formula & space group & system & method & remark & result \\
\hline
product adduct of the vapor-phase abstraction step NbCl$_{5}$ + SiH$_{3}$ → NbCl$_{4}$ + SiH$_{3}$Cl & - & spin doublet & ωB97M-V//ωB97X-D3(BJ) & not checked against measurements & 298 K enthalpy referenced to the isolated reactants -218.3 kJ/mol \\
SiCl$_{3}$OCH(CH$_{2}$N(CH$_{3}$)$_{2}$)(CH$_{3}$)(ad) → dmap(ad) + SiCl$_{3}$(ad) on the Ni/Si termination of NiSi(111) & - & dmap: 1-dimethylamino-2-propoxide & harmonic transition-state theory on optB88-vdW//rev-vdW-DF2 & the same calculation in rev-vdW-DF2 missed its lab check on barriers; it probably has a faster way to split; only an estimate, as no saddle converged & log10 of the rate constant of the forward reaction in s⁻¹ at 200 °C -0.1; log10 of the rate constant of the forward reaction in s⁻¹ at 300 °C 2.0; log10 of the rate constant of the forward reaction in s⁻¹ at 400 °C 3.5; log10 of the reverse rate constant in s⁻¹ at 300 °C, per site at unit coverages -5.7; log10 of the probability of reaction per surface impingement from the gas at 300 °C -3.7 \\
bixbyite In$_{2}$O$_{3}$ & Ia$\bar{3}$, No. 206 & scandium-on-indium substitution (ScIn), charge +1, spin 1/2, on the In site with 6 O at a mean 2.19 Å, about C1 symmetry, nucleus: O with 1 Sc at 2.19 Å and 3 In at 2.21 to 2.52 Å, with the most spin & HSE06 hybrid DFT & - & ¹⁷O A$_{iso}$ -41.0 MHz; axial component of the ¹⁷O hyperfine tensor, (A∥ − A$_{iso}$)/2 -111 MHz; eQV_zz/h at the ¹⁷O nucleus -12.7 MHz; asymmetry parameter η 0.09; net unpaired spin inside the atomic Voronoi polyhedron 0.734 electrons; s-projected spin magnetization within the atom's PAW sphere 0.011 electrons \\
monoclinic HfO$_{2}$ & - & copper-on-hafnium substitution (CuHf) & DD-RSH-CAM & less sure for a partly filled d or f shell; this method missed its lab check & ε(+/2-) − E$_{v}$ 1.87 eV; E$_{c}$ − ε(+/2-) 4.92 eV; ε(2-/3-) − E$_{v}$ 5.86 eV; E$_{c}$ − ε(2-/3-) 0.92 eV \\
F-terminated α-Al$_{2}$O$_{3}$(0001) (15.3 F/nm²) & - & ligand transfer F* + Hacac → acac* + HF, which hands acac to a top Al atom (originally bonded to 3 O and 3 F), A = 1.37 nm² per surface cell & rev-vdW-DF2//r2SCAN+rVV10 & r2SCAN+rVV10 missed its lab check on barriers; a higher saddle may lie on the way; a lower path may exist; a surface atom is also pulled from its site; the product has a lower form; the saddle may be that of another motion & overall energy barrier, desorption included (largest energy rise from any state to any later state) 2.67 eV \\
amorphous MoO3 with 4.1 OH per nm² (a model of molybdenum's native oxide) & - & reaction O-H* + HfCl4 → O-HfCl3* + HCl at a full inhibitor layer of aniline (bound by aniline + OH* → C6H6N* + H2O; 2.7 per nm²), less one molecule per cell,, 1.46 nm² cell & rev-vdW-DF2//r2SCAN+rVV10 & not checked against measurements; from a constrained structure, not a true saddle; one patch of a glass that a learned potential made & apparent barrier (transition state vs. separated reactants) -0.64 eV; E$_{TS}$ − E$_{IS}$, with the adsorbed state as initial state (IS) 0.50 eV; transition-state energy difference between the inhibited and uninhibited surfaces (inhibited − uninhibited, each at its best site) -0.15 eV \\
bilayer BN (0° twist, sliding from Ab Bc to Ab Ca) & - & under 0.5 GPa of vertical compressive stress, atomic planes lettered upward, capitals mark anions & rev-vdW-DF2 & the same calculation in r2SCAN+rVV10 missed its lab check; sensitive to the choice of valence shells & shear DW width (FK model) 6.46 nm \\
orthorhombic LuAlSi & Cmcm, No. 63 & r²SCAN geometry, a < c < b setting & LAK & - & v$_{F}$ (Fermi-surface average) 8.05 ×10⁵ m/s \\
W_Zr point defect in suspended monolayer 1T-ZrS$_{2}$ & - & - & dielectric-dependent range-separated hybrid r2SCAN & such values missed their lab check & ε(0/-) − E$_{v}$ 1.85 eV; E$_{c}$ − ε(0/-) 1.01 eV; (0/-1) transition level referenced to vacuum -5.66 eV \\
a-In–Ga–Zn–O with cation ratio In:Ga:Zn = 10:1:1 & - & In atom (bonded to 4 O and 1 H; to 5 O without the defect; 1.95 Å from the defect) at an O vacancy holding two H (charge 0; as two H on metals; the missing O was bonded to 3 In; nearest metals In at 1.7 Å, In at 2.3 Å, In at 2.3 Å, In at 3.1 Å and In at 3.6 Å) & HSE06 on r2SCAN geometries & such values missed their lab check, which had only other elements; a learned potential made the glass & indium-115 quadrupolar coupling C_Q 262 MHz \\
amorphous indium gallium zinc oxide (In:Ga:Zn = 2:1:1 in atomic ratio) with interstitial fluorine & - & at a site where it rests at charge -1 as a fluoride ion, with F bonded to In at 2.15 Å, Zn at 2.19 Å, Ga at 2.28 Å, In at 2.61 Å, Fermi level at the conduction band minimum, against ½F2 & DD-PBE0 & a learned potential made the glass; not checked against measurements; one site in one model & defect formation energy, q = -1 -3.49 eV \\
Zn(OAc) → Zn + OAc (gas phase) & - & - & PBE0-D3(BJ)//ωB97X-D3(BJ) & not checked against measurements & bond dissociation energy D_0 1.97 eV \\
SiH overlayer on Ni(111) & - & lateral cell area: 0.85 nm² & rev-vdW-DF2 & not checked against measurements & average formation energy per adsorbate at a coverage of 1.2 nm⁻², relative to gas-phase SiH$_{4}$ and H$_{2}$ -1.22 eV; average formation energy per adsorbate at a coverage of 4.7 nm⁻², relative to gas-phase SiH$_{4}$ and H$_{2}$ -1.27 eV; average formation energy per adsorbate at a coverage of 7.1 nm⁻², relative to gas-phase SiH$_{4}$ and H$_{2}$ -1.28 eV; average formation energy per adsorbate at a coverage of 9.4 nm⁻², relative to gas-phase SiH$_{4}$ and H$_{2}$ -1.28 eV; average formation energy per adsorbate at a coverage of 11.8 nm⁻², relative to gas-phase SiH$_{4}$ and H$_{2}$ -1.10 eV; average formation energy per adsorbate at a coverage of 18.9 nm⁻², relative to gas-phase SiH$_{4}$ and H$_{2}$ -0.20 eV \\
amorphous InGaZnO$_{4}$ with 6.9 OH groups/nm² & - & N atom (bonded to 2 C and Zr; accepting an H bond from O) of intact adsorbed ZrCp(NMe2)3, θ = 0.86 nm⁻² & r2SCAN on r2SCAN+rVV10 geometries & one small patch, and a learned potential made the glass; the surface is metastable, as it has a lower form; at best metastable, as a reacted form is lower & ground-state Bader charge of N -1.28 e; Bader charge on N in the core-hole state, including the charge of the hole -1.21 e; number of electrons gained by the adsorbate on core-hole formation from Bader analysis, which overestimates the charge transfer 0.16 \\
SiO$_{2}$/Si(111) stack & - & interstitial H (charge +1; 5.1 Å into the amorphous SiO2 from the interface; nearest its centre are H at 0.0 Å, O at 1.0 Å and O at 2.3 Å) in a stack & PBEsol on HSE06 geometries & atoms' shifts narrowly missed their lab check; one small model of the interface & initial-state O 1s BE with the defect minus that without it, for one atom 3.8 Å from the defect center 0.70 eV \\
alpha-quartz SiO$_{2}$ & - & pair made of a nitrogen-on-oxygen substitution and a nitrogen-on-oxygen substitution (NO–NO), charge -1, spin 1/2, about C1 symmetry, nucleus: O with 2 Si at 1.59 to 1.65 Å, 2.73 Å from the atom with the most spin & r2SCAN on HSE06 geometries & HSE06, which gave the structure, may spread the hole too far; in a test radical the isotropic part was over 25% off the all-electron value & ¹⁷O A$_{iso}$ 2.61 MHz; axial component of the ¹⁷O hyperfine tensor, (A∥ − A$_{iso}$)/2 -1.44 MHz \\
rutile GeO2 & P4_2/mnm, #136 & Ce-on-Ge substitution, in the growth that favours it most, with chemical potentials relative to the elements of -8.97 eV for Ce and -3.25 eV for Ge & r2SCAN with HSE06 band edges & not checked against measurements & formation energy at the VBM for charge state 0 3.63 eV; formation energy at the VBM for charge state -1 7.91 eV; defect formation energy at mid-gap 3.63 eV \\
polar orthorhombic (Pca21) HfO2 with Gd on 6.25% of the cation sites and Ta on 6.25% of the cation sites & - & stress-free, one quasi-random Hf28Gd2Ta2O64 cell & DFT (PBEsol) & - & mean static relative permittivity at constant strain 23.2; ε$_{11}$^S (static, a = long axis) 20.7; clamped static relative permittivity along b 25.9; static dielectric constant along the polar c axis at fixed strain 23.1 \\
diamond cubic Si & Fd$\bar{3}$m, No. 227 & pair made of substitutional selenium and substitutional selenium (SeSi–SeSi), total spin moment of 1 μB in the +1 charge state and 0 μB in the 0 charge state & HSE06 hybrid DFT & depends on the cell's size; such values missed their lab check & energy released on relaxing charge state +1 from the equilibrium geometry of charge state 0 to its own 0.02 eV; Huang-Rhys parameter for charge state +1, from the relaxed geometry of charge state 0 0.65; effective phonon energy at charge +1, +1/0 configuration coordinate 24 meV; energy released on relaxing charge state 0 from the equilibrium geometry of charge state +1 to its own 0.01 eV; Huang-Rhys parameter for charge state 0, from the relaxed geometry of charge state +1 0.63; effective phonon energy at charge 0, +1/0 configuration coordinate 23 meV \\
a Si dangling bond (backed by one Ge, one O and one Si) with added S near the interface of HfO2/SiO2 on Si0.75Ge0.25(001) strained to Si & - & 0.6 Å into the Si0.75Ge0.25 from interface 1, the upper (001) face of Si0.75Ge0.25 against SiO2 & TASK & one site in one model; a metastable level in HSE06; a lower structure may be missing; the same calculation in HSE06 missed its lab check & thermodynamic charge transition level ε(0/-1) referenced to the Si$_{0.75}$Ge$_{0.25}$ valence band maximum 0.04 eV \\
Si–O scission (cluster: Si(CH$_{3}$)(OH)$_{2}$-OSiH$_{3}$, model for: low-k SiCOH, etchant: aq. HF with H$_{3}$O⁺) & - & explicit solvation by 3 extra waters, 1 molar etchant in preassociated form, associative channel & r2SCAN-D4/SMD//B3LYP-D4 & this method missed its lab check & Gibbs free energy of the reactant complex relative to the separated reactants at 25 °C 21.5 kJ/mol; G$_{rel}$ of the 1st TS (Si–F formation with 3-fold H transfer, 25 °C, separated reactants as reference) 60.7 kJ/mol; Gibbs free energy of the first intermediate (adduct) relative to the separated reactants at 25 °C 26.6 kJ/mol; G(TS2) − G(separated reactants) for H transfer at 25 °C 49.4 kJ/mol; ΔG of the second intermediate vs. separated reactants (adduct, 25 °C) 49.8 kJ/mol; G(product complex) − G(separated reactants) at 25 °C 8.1 kJ/mol \\
Ru(cyclo[C(CH2CH2)CHCHCHCH])(dmpd) adsorbed on Ru(10-11) & - & dmpd: 2,4-dimethylpentadienyl & rev-vdW-DF2 & - & sum of net atomic Bader charges over the adsorbate -0.87 e; ΔWF on adsorption, 1.59 nm² per adsorbate -1.13 eV; highest harmonic vibrational frequency of the adsorbate 3102 cm-1 \\
cyclo[CH2CH2CH2CHCH] adsorbed on Al-terminated γ-TiAl(110) & - & - & optB88-vdW//rev-vdW-DF2 & the same calculation in rev-vdW-DF2 missed its lab check & adsorption energy E$_{ads}$ (negative = bound) -0.60 eV; E$_{f}$ (vs. CH$_{4}$(g), H$_{2}$(g)) 4.20 eV \\
NiAl & Pm-3m & dissolved Co, rich limits set by the pure elements or spontaneous vacancies, ignoring other compounds & optB86b-vdW on r2SCAN geometries & the same calculation in r2SCAN missed its lab check; this route is in doubt & equilibrium activation energy for diffusion by the Ni vacancy mechanism, relative to its most stable site (Ni-rich limit) 4.01 eV; Q (V_Al mechanism, equilibrium, Ni-rich, from the most stable site) 2.74 eV; Q (V_Ni mechanism, equilibrium, Al-rich, from the most stable site) 2.95 eV; equilibrium activation energy for diffusion by the Al vacancy mechanism, relative to its most stable site (Al-rich limit) 5.93 eV \\